{"compound": "2L H-MoTe2 (parallel, AbA BcB → AbA CaC sliding)", "system": "+1% in-plane biaxial strain, sites labeled bottom to top, uppercase for anions and lowercase for cations", "method": "optB86b-vdW", "remark": "not checked against measurements; sensitive to the choice of valence shells", "shear DW energy (FK model) [eV/nm]": 0.898, "line energy of a tensile domain wall in the Frenkel-Kontorova model [eV/nm]": 1.446, "FK-model width of a tensile domain boundary [nm]": 5.04}